DFT results

compound; case; theory; remark; segregation energy from the same sort of site in bulk CoSi₂ (negative if bound) at the most stable site [eV]
S substituting for Co at the Σ3 (112)[1-10] symmetric tilt grain boundary in fluorite CoSi2; 0.96 solute atoms per nm²; RPBE; not checked against measurements; -0.41